DFT results

We ran r²SCAN shifted to the HSE06 gap on Fr3AlH6 (Fm-3m) and found that its onset of direct absorption at 10 per μm is 4.41 eV, its direct absorption at 589 nm is 0.00 per μm and its efficiency of an ideal solar cell 0.5 μm thick by direct absorption is 0.2 %.

We ran r²SCAN shifted to the HSE06 gap on Fr2KCrH6 (#225) and found that its onset of direct absorption at 10 per μm is 5.38 eV, its direct absorption at 589 nm is 0.00 per μm and its efficiency of an ideal solar cell 0.5 μm thick by direct absorption is 0.0 %.

When Cs2SrCaCl6 (#225) is calculated with r²SCAN+rVV10 shifted to the HSE06 gap, the onset of direct absorption at 10 per μm is 7.36 eV, the direct absorption at 589 nm is 0.00 per μm and the efficiency of an ideal solar cell 0.5 μm thick by direct absorption is 0.0 %.

We ran r²SCAN+U+rVV10 shifted to the HSE06 gap on Cs2KFeCl6 (Fm-3m) and found that its onset of direct absorption at 10 per μm is 3.72 eV, its direct absorption at 589 nm is 0.00 per μm and its efficiency of an ideal solar cell 0.5 μm thick by direct absorption is 1.4 %.

We ran r²SCAN shifted to the HSE06 gap + SOC on NaLi3Pa4O12 (#204) and found that its onset of direct absorption at 10 per μm is 5.68 eV, its direct absorption at 589 nm is 0.00 per μm and its efficiency of an ideal solar cell 0.5 μm thick by direct absorption is 0.0 %.

We ran r²SCAN+U shifted to the HSE06 gap on Cs2MnF6 (#225) and found that its onset of direct absorption at 10 per μm is 6.55 eV, its direct absorption at 589 nm is 0.00 per μm and its efficiency of an ideal solar cell 0.5 μm thick by direct absorption is 0.0 %.

When Suzuki phase Na6MnCl8 is calculated with r²SCAN+U shifted to the HSE06 gap, the onset of direct absorption at 10 per μm is 6.67 eV, the direct absorption at 589 nm is 0.00 per μm and the efficiency of an ideal solar cell 0.5 μm thick by direct absorption is 0.0 %.

We ran r²SCAN+rVV10 shifted to the HSE06 gap on ordered Mg0.75Zn0.25Te (#215) and found that its onset of direct absorption at 10 per μm is 3.65 eV, its direct absorption at 589 nm is 0.00 per μm and its efficiency of an ideal solar cell 0.5 μm thick by direct absorption is 6.1 %.

We ran r²SCAN+rVV10 shifted to the HSE06 gap on Rb2CaGeI6 (#225) and found that its onset of direct absorption at 10 per μm is 3.61 eV, its direct absorption at 589 nm is 0.00 per μm and its efficiency of an ideal solar cell 0.5 μm thick by direct absorption is 1.8 %.

When C42H24N4 (P-1) is calculated with r²SCAN+rVV10 shifted to the HSE06 gap, the onset of direct absorption at 10 per μm is 0.89 eV and the efficiency of an ideal solar cell 0.5 μm thick by direct absorption is 23.6 %.

When K6BaI8 (#225) is calculated with r²SCAN shifted to the HSE06 gap + SOC, the onset of direct absorption at 10 per μm is 5.25 eV, the direct absorption at 589 nm is 0.00 per μm and the efficiency of an ideal solar cell 0.5 μm thick by direct absorption is 0.0 %.

When RbCaIrH6 (#216) is calculated with r²SCAN shifted to the HSE06 gap + SOC, the onset of direct absorption at 10 per μm is 5.32 eV, the direct absorption at 589 nm is 0.00 per μm and the efficiency of an ideal solar cell 0.5 μm thick by direct absorption is 0.0 %.

We ran r²SCAN shifted to the HSE06 gap on NaRa4Sb3O12 (#229) and found that its onset of direct absorption at 10 per μm is 4.72 eV, its direct absorption at 589 nm is 0.00 per μm and its efficiency of an ideal solar cell 0.5 μm thick by direct absorption is 0.7 %.

We ran r²SCAN+rVV10 shifted to the HSE06 gap on LiPuBr3 (#11) and found that its onset of direct absorption at 10 per μm is 1.20 eV and its efficiency of an ideal solar cell 0.5 μm thick by direct absorption is 33.0 %.

We ran r²SCAN+rVV10 shifted to the HSE06 gap on Cs2AgHoCl6 (Fm-3m) and found that its onset of direct absorption at 10 per μm is 5.94 eV, its direct absorption at 589 nm is 0.00 per μm and its efficiency of an ideal solar cell 0.5 μm thick by direct absorption is 0.0 %.

We ran r²SCAN shifted to the HSE06 gap on garnet-type Ca3Rh2Ge3O12 and found that its onset of direct absorption at 10 per μm is 4.02 eV, its direct absorption at 589 nm is 0.00 per μm and its efficiency of an ideal solar cell 0.5 μm thick by direct absorption is 0.2 %.

We ran r²SCAN+rVV10 shifted to the HSE06 gap on corderoite (Hg3S2Cl2) and found that its onset of direct absorption at 10 per μm is 4.10 eV, its direct absorption at 589 nm is 0.00 per μm and its efficiency of an ideal solar cell 0.5 μm thick by direct absorption is 1.2 %.

We ran r²SCAN+rVV10 shifted to the HSE06 gap on BaPt(CN)4·4H2O (#15) and found that its onset of direct absorption at 10 per μm is 2.04 eV and its efficiency of an ideal solar cell 0.5 μm thick by direct absorption is 21.1 %.

When Rb2PbUO6 (#225) is calculated with r²SCAN shifted to the HSE06 gap, the onset of direct absorption at 10 per μm is 3.14 eV, the direct absorption at 589 nm is 0.00 per μm and the efficiency of an ideal solar cell 0.5 μm thick by direct absorption is 5.3 %.

We ran r²SCAN shifted to the HSE06 gap on Ba2HoPaO6 (#225) and found that its onset of direct absorption at 10 per μm is 6.59 eV, its direct absorption at 589 nm is 0.00 per μm and its efficiency of an ideal solar cell 0.5 μm thick by direct absorption is 0.0 %.

When C-type Nd2O3 is calculated with r²SCAN shifted to the HSE06 gap, the onset of direct absorption at 10 per μm is 5.82 eV, the direct absorption at 589 nm is 0.00 per μm and the efficiency of an ideal solar cell 0.5 μm thick by direct absorption is 0.0 %.

When Cs2KAmCl6 (#225) is calculated with r²SCAN+rVV10 shifted to the HSE06 gap, the onset of direct absorption at 10 per μm is 6.49 eV, the direct absorption at 589 nm is 0.00 per μm and the efficiency of an ideal solar cell 0.5 μm thick by direct absorption is 0.7 %.

We ran r²SCAN shifted to the HSE06 gap on TlMg(SO4)2 (#148) and found that its onset of direct absorption at 10 per μm is 1.00 eV and its efficiency of an ideal solar cell 0.5 μm thick by direct absorption is 22.7 %.

We ran r²SCAN shifted to the HSE06 gap on NaYRuH6 (F-43m) and found that its onset of direct absorption at 10 per μm is 5.40 eV, its direct absorption at 589 nm is 0.00 per μm and its efficiency of an ideal solar cell 0.5 μm thick by direct absorption is 0.0 %.